First-principles data

- SnZnNa2Te4 (#82): PBEsol (remark: doubtful: it relaxed to a cell whose proportions differ from the given one's by over 8%) calculated bandgap 1.15 eV
- Au2Cu3Pd3 (#65), -1% biaxial strain in the (001) plane: EAM (force field) E_strain 1.083 meV per atom, mean in-plane stress σ_∥ (positive = tensile) -1.241 GPa